Calculated properties

* ScCoSn in Pnma, (101) surface: r²SCAN (remark: on (101), next to Co and Sc) energy of H2O's fragments side by side in r2SCAN -2.00 eV
* MnNi4Zn3 in P4/mmm: r²SCAN largest atomic moment 3.66 μB, magnetisation 0.61 T, size of the spin polarisation at Fermi level 13 %, lead of parallel spins over the best other order 52 meV per magnetic atom
* KBiTe2 in R-3m: r²SCAN volume 37.2 Å³ per atom
* Th5Pb4 in P6_3/mcm: r²SCAN energy of formation -0.50 eV per atom
* Zn8Fe4SbO4(PO4)7 in P1: r2SCANh volume 12.3 Å³ per atom
* Mg5CdO6 in C2/m, (1 0 -1) face: r²SCAN surface energy 0.96 J/m²
* MnAl5 in P-62m: r²SCAN volume 14.9 Å³ per atom
* Nb2FeB2 in P4/mbm: r²SCAN density 7.65 g/cm³, energy above competing phases 19 meV/atom, cohesive energy 6.64 eV/atom, states at Fermi level 0.32 per eV per atom